Computed values

formula  symmetry  case  method  result  measured
cubic SrZrO3  Pm-3m  -  GGA-PBE  calculated density 5.178 g cm⁻³; mean distance to the closest neighbouring atom 2.260 Å; unit-cell parameter a 4.175 Å; mean Zr-site bond distance (CN = 6) 2.087 Å  density 5.48 g/cm³ (cubic, theoretical density), a = 4.154 Å (cubic perovskite, high-temperature phase, stable above 1360 K)
zincblende GaN  F-43m, cubic  (001) biaxial strain, ε = +1.2%  GGA-PBEsol  calculated density 6.053 g cm⁻³; mean distance to the closest neighbouring atom 1.954 Å; minimum first-shell distance around Ga 1.954 Å; distance from Ga to its farthest first-shell neighbor 1.954 Å; strain along the (001) plane normal -1.322 %  unstrained GaN (zincblende, F-43m): density 6.095 g/cm³